DFT results

diamond cubic Si (space group Fd-3m), I on Si's site, charge +1, no free-carrier scattering
functional: HSE06 (partly with r2SCAN force constants) + T-matrix and Boltzmann transport
remark: the same calculation in r2SCAN missed its lab check on dopants that give free carriers; rough, as its electronic state depends on the k-points
k_L (300 K, defect conc. 1e17 cm⁻³): 172 W/m-K
lattice thermal conductivity (LTC) with 1 × 10^18 defects/cm^3 at room temperature: 162 W/m-K
κ_L at room temperature with 1 × 10¹⁹ defects/cm³: 123 W/m-K
κ_ph (T = 300 K, N_def = 1 × 10²⁰ cm⁻³): 57.8 W/m-K

Ti-terminated C49 TiSi2(010) / 3.2 O atoms per nm² / Si2-terminated C49 TiSi2(010) junction, bottom-to-top order, close-packed directions parallel
functional: LAK + Landauer transport
remark: the same calculation in r2SCAN missed its lab check on sharp joins of pure metals; an idealized interface; may not be converged
RA: 11.7 fΩ m²
mean probability of electron backscattering at the interface: 71.3 %
specific Landauer conductance (per unit area): 0.06090 ×10¹⁵ S/m²

amorphous multicomponent oxide with In, Ga and Zn cations in a mole ratio of 1:3:6, Ga atom (neighbours O at 1.81, 1.82 and 1.93 Å; nearest metal Ga at 2.65 Å; 1.89 Å from the defect) with the most spin in its sphere at an O vacancy holding one H (charge 0; as H on metal; the missing O was bonded to 1 In, 2 Ga and 1 Zn; nearest metals Ga at 1.7 Å, Ga at 1.9 Å, Zn at 1.9 Å, In at 2.6 Å and Ga at 3.2 Å)
functional: HSE06 on r2SCAN geometries
remark: not checked against measurements; a learned potential made the glass; this method's Ga and In couplings were 30 to 70% too small in two measured radicals; the isotropic part lacks core polarization; this form is never the stable one in HSE06
⁶⁹Ga Fermi-contact hyperfine constant: 1046 MHz
⁶⁹Ga hyperfine tensor eigenvalue closest to zero: 984 MHz
⁶⁹Ga hyperfine tensor eigenvalue of second-largest magnitude: 989 MHz
largest-magnitude principal value of the ⁶⁹Ga hyperfine tensor: 1166 MHz

gas-phase protolysis Mo(CH2CHCH2)Cp(CO)2 + HCOOH → Mo(HCOO)Cp(CO)2 + CH3CHCH2
functional: ωB97X-D3(BJ)
Mo-O bond length in the first product (bond formed by the reaction): 2.19 Å
MBO of the newly formed Mo–O bond in product 1: 0.95
Hirshfeld charge of Mo in the first product: 0.44 e
H–C internuclear separation for the new bond in the second-listed product: 1.10 Å
BO_Mayer(H–C) of the new bond in product 2: 0.96

reaction 4/3 NiAl(s) + Al(CH3)2Cl(g) → 2/3 Ni2Al3(s) + 1/3 AlCl3(s) + 1/2 C(s) + 3/2 CH4(g)
functional: optB88-vdW//rev-vdW-DF2
remark: this method missed its lab check, putting depositions too far uphill
ΔE_el for the reaction: -1.41 eV
free energy change of the reaction at 200 °C, 1 bar of each gas: -1.22 eV
free energy change of the reaction at 300 °C, 1 bar of each gas: -1.18 eV
free energy change of the reaction at 400 °C, 1 bar of each gas: -1.15 eV

the gas-phase reaction Pt(CO)3(PH3) → Pt(CO)3 + PH3
functional: r2SCAN-D4//PBE0-D3(BJ)
remark: not checked against measurements
enthalpy of bond dissociation at 298 K: 68.2 kJ/mol

the gas-phase dissociative electron attachment e⁻ + ZrO(OH)2 → ZrO(OH)⁻ + OH
functional: PBE0-D3(BJ)//ωB97X-D3(BJ)
remark: not checked against measurements
thermochemical reaction threshold ΔE(0 K): 4.00 eV

4H-SiC (space group P6_3mc), Ti interstitial, polytype 4H, defect charge +3, total spin 1/2, point group close to Cs
functional: PBEsol on HSE06 geometries
remark: a mean over unlike nuclei or directions
net unpaired spin on all carbon atoms combined: 0.29 electrons
net unpaired spin on all silicon atoms combined: 0.18 electrons
net unpaired spin on all titanium atoms combined: 0.53 electrons

H-covered Si(001)-(2×1) with rebonded SB step edges, apart from the reacting sites, reaction Si2H6(g) → Si2H5* + H* (dissociative adsorption) at two neighbouring rebonded atoms at a step's foot (bare Ge and bare Ge), slab model with a 4.73 nm² lateral cell
functional: RPBE//r2SCAN+rVV10
remark: r2SCAN+rVV10 missed its lab check on barriers
activation barrier from the adsorbed state: 0.18 eV
apparent activation energy (TS relative to the separated reactants): 0.26 eV
reverse activation barrier E_a(rev): 1.63 eV
overall kinetic barrier (largest cumulative energy climb between any state and a later one): 0.26 eV

gas-phase dissociative electron attachment e⁻ + SnH3(SMe) → SnH3 + SMe⁻
functional: ωB97M-V//ωB97X-D3(BJ)
remark: not checked against measurements
thermochemical reaction threshold ΔE(0 K): 1.09 eV

dissociation of Al(CH3CH(CH2)CH3)3F* into Al(CH3CH(CH2)CH3)2F* and CH3CH(CH2)CH3* on Al-terminated Al3Ta(110)
functional: optB88-vdW//rev-vdW-DF2
remark: the same calculation in rev-vdW-DF2 missed its lab check; the barrier may be too low, as DFT didn't follow the whole path
reaction barrier measured from the adsorbed reactant: 0.66 eV

CH3CH2CH2CH3 on Al-terminated RuAl(100)
functional: detailed balance with unit sticking on optB88-vdW//rev-vdW-DF2
remark: the same calculation in rev-vdW-DF2 missed its lab check on binding energies
log10(k_des/s⁻¹) at 200 °C: 11.1
log10(k_des/s⁻¹) at 300 °C: 11.8
log10(k_des/s⁻¹) at 400 °C: 12.2

tetragonal ZrO2:Te (P42/nmc, Te at 12.5% of cations), relaxed lattice parameters and positions (zero stress), one Zr28Te4O64 SQS, no configurational averaging
functional: r2SCAN+rVV10
remark: the tetragonal cell is distorted, and is tetragonal only on average; the cell is held, and may deform if free
effective polar-mode frequency: 186 1/cm

a-HfO2 with a surface OH coverage of 6.7 per nm², tetrakis(dimethylamido)hafnium adsorbed on a full inhibitor layer of hexamethyldisilazane (bound by SiMe3(NHSiMe3) + H* → SiC3H9* + SiC3H11N; 2.5 per nm²), 1.19 nm² of surface per supercell
functional: transition-state theory on r2SCAN+rVV10
remark: not checked against measurements; one patch of a glass that a learned potential made; with estimated vibrations
k_B T² d ln k_des/dT for molecular desorption at 250 °C: 0.70 eV
log10 of the prefactor of molecular desorption in s⁻¹ at 250 °C: 19.1
log10 of the molecular desorption rate constant in s⁻¹ at 150 °C: 10.7
log10 of the molecular desorption rate constant in s⁻¹ at 250 °C: 12.4

amorphous multicomponent oxide with In, Ga and Zn cations in a mole ratio of 1:2:1, O atom (bonded to 3 In and 1 Ga at 1.88 to 2.22 Å), pristine, quenched model 4
functional: r2SCAN
remark: such values missed their lab check; a learned potential made the glass; the sign means little, as η is near 1
¹⁷O quadrupole coupling constant (C_Q): -2.14 MHz
electric field gradient asymmetry parameter: 0.97

YI⁻ formation by electron attachment to gas-phase YI2 with loss of a neutral iodine atom
functional: CCSD(T)//ωB97X-D3(BJ)
remark: not checked against measurements; includes a large, rough spin-orbit shift
thermochemical reaction threshold ΔE(0 K): 2.61 eV

Cl substituting for Mo at the (114)[1-10] symmetric tilt grain boundary in C11b MoSi2, one solute atom per 0.81 nm²
functional: RPBE
remark: not checked against measurements; the solute relaxes over 1 Å off that site
segregation energy at the most stable site, relative to a substitutional site in bulk MoSi2 (negative = favorable segregation): -2.09 eV

gas-phase DI process e⁻ + TiCl4(PH3) → 2e⁻ + TiCl4⁺ + PH3
functional: ωB97M-V//ωB97X-D3(BJ)
remark: not checked against measurements
thermochemical reaction threshold ΔE(0 K): 11.44 eV

elementary step Al(CH3)3* → Al(CH3)2* + CH3* on the Al/Sc termination of Al3Sc(111) in the presence of 10.3 preadsorbed Sc atoms/nm², slab area 1.16 × 10⁻¹⁴ cm² per cell
functional: harmonic transition-state theory on r2SCAN+rVV10//rev-vdW-DF2
remark: the same calculation in rev-vdW-DF2 missed its lab check on clean surfaces' barriers; the surface itself rearranges; may include the slab's own magnetism; the program warned about an electronic state; the barrier may be too high, as the path starts above the reactants' lowest state; may be too fast, as any rise to the separated fragments isn't counted
log₁₀ of the forward rate constant k_f (s⁻¹) at 200 °C: 7.6
log₁₀ of the forward rate constant k_f (s⁻¹) at 300 °C: 8.6
log₁₀ of the forward rate constant k_f (s⁻¹) at 400 °C: 9.3

regular Si-N bond near the interface of nitrided SiO2 on 4H-SiC(11-20), 0.8 Å into the 4H-SiC from interface 1, total charge 0, reaction: among the atoms of Si-N + HF, a step that breaks F-H and forms Si-F and N-H
functional: r2SCAN
remark: one path at one site in one model; a more direct path may be much lower; not checked against measurements
energy of the transition state with respect to the neutral site plus free HF: 1.49 eV

Sr–La pair (neutral atoms, isolated), positive sign corresponds to δ+ on La, lowest electronic state obtained
functional: scalar-relativistic r2SCAN
dipole moment at R = 0.35 Å: -0.65 D
dipole moment at R = 0.4 Å: -2.00 D
dipole moment at R = 0.45 Å: -2.13 D
dipole moment at R = 0.5 Å: -1.70 D
dipole moment at R = 0.6 Å: -1.25 D
dipole moment at R = 0.7 Å: -0.27 D

aqueous cleavage of the Si-O bond of Si(OH)2-O in the ring Si(OH)2O(Si(OH)2O) (a cluster model of strained SiO2) by acid hydrolysis with H3O⁺, microsolvated by 3 extra waters, 1 mol/L etchant, associative route
functional: ωB97M-V/SMD//B3LYP-D4
remark: this method missed its lab check; the vibrations don't confirm a saddle; probably too high, as the hydronium must stay beside the bond
gas-phase electronic contribution to the activation free energy at 25 °C: 1.8 kJ/mol
continuum solvation contribution to ΔG‡ at 25 °C: -24.4 kJ/mol
contribution of the zero-point energy change to the free energy of activation at 25 °C: 11.0 kJ/mol
thermal enthalpy contribution to ΔG‡ at 25 °C: -3.3 kJ/mol
ΔG‡ − ΔH‡ at 25 °C (entropic term, −TΔS‡): 59.7 kJ/mol

underdense amorphous InGaZnO4 of density 4.75 g/cm³, Ga atom (bonded to 5 O at 1.86 to 2.01 Å), pristine, quenched model 4
functional: LAK on r2SCAN geometries
remark: such values missed their lab check; a learned potential made the glass; the sign means little, as η is near 1
gallium-71 quadrupolar coupling C_Q: -8.3 MHz

zinc-blende InAs (space group F-43m), O on As's site, charge +1, no free-carrier scattering, 1e20 defects/cm³
functional: r2SCAN + T-matrix and Boltzmann transport
remark: this method missed its lab check on dopants that give free carriers; the defect's scattering is probably a little low; the host's gap nearly or wholly closes in this functional; rough, as an atom is too loosely held to be harmonic
LTC at room temperature with the defect modelled solely by changes in interatomic force constants: 8.41 W/m-K